wurtzite aluminum nitride, Al-site Ca adjacent to Al-site Ca, charge -1, spin 1/2, about Cs symmetry, nucleus: N with 2 Al at 1.84 Å and 2 Ca at 2.21 to 2.27 Å, with the most spin | HSE06 | isotropic ¹⁴N hyperfine coupling a 17.3 MHz | axial ¹⁴N hyperfine coupling b (A∥ = a + 2b) 36.0 MHz | quadrupole coupling eQVzz/h of ¹⁴N 6.06 MHz | field-gradient asymmetry η 0.33 | net spin on the atom (in its Voronoi cell) 0.784 electrons | net s spin on the atom (in its PAW sphere) 0.016 electrons
wurtzite gallium nitride (P6_3mc), Ga-site Rh, charge 0, spin 1, about C3v symmetry, nucleus: N with 3 Ga at 1.92 to 1.95 Å and 1 Rh at 2.07 Å, 2.07 Å from the atom with the most spin, mean of 3 alike | PBEsol on HSE06 geometries | isotropic ¹⁴N hyperfine coupling a 10.4 MHz | axial ¹⁴N hyperfine coupling b (A∥ = a + 2b) 3.34 MHz | quadrupole coupling eQVzz/h of ¹⁴N 0.52 MHz | net spin on the atom (in its Voronoi cell) 0.194 electrons
β-silicon nitride, Si-site Hg, charge 0, spin 1, about Cs symmetry, nucleus: N with 2 Si at 1.73 Å and 1 Hg at 2.16 Å, with the most spin | DD-PBE0 on HSE06 geometries | isotropic ¹⁴N hyperfine coupling a 13.3 MHz | axial ¹⁴N hyperfine coupling b (A∥ = a + 2b) 18.0 MHz | quadrupole coupling eQVzz/h of ¹⁴N 4.42 MHz | net spin on the atom (in its Voronoi cell) 0.740 electrons
h-BN (P63/mmc), C on N's site next to C on N's site, at the measured lattice, charge -1, spin 1/2, about C2v symmetry, nucleus: N with 3 B at 1.43 to 1.46 Å, 2.54 Å from the atom with the most spin, mean of 2 alike | r2SCAN on HSE06 geometries (remark: in a test radical the isotropic part was over 25% off the all-electron value) | isotropic ¹⁴N hyperfine coupling a 0.99 MHz | axial ¹⁴N hyperfine coupling b (A∥ = a + 2b) 0.93 MHz